First-principles data

Crystal & Space group & Theory & Total (electronic + ionic) dielectric constant \\
\hline
Ge$_3$SiO$_8$ & Cmmm, #65 & PBE & 14.5 \\